{"formula": "third transition state of the Ga-Sb cleavage reaction in the aqueous etching of GaSb by HF (modeled with the GaCl₂(H₂O)-SbH₂ cluster)", "case": "3 further explicit waters, etchant at 1 mol/L, a path on which the metal first binds the new group; at this point: Ga-Sb breaks", "xc": "ωB97M-V/SMD//B3LYP-D4", "Wiberg bond order between the central Ga and the leaving Sb": 0.46, "net atomic charge of the gallium centre from intrinsic atomic orbitals [e]": 0.95, "IAO charge q(Sb) of the leaving atom [e]": 0.54}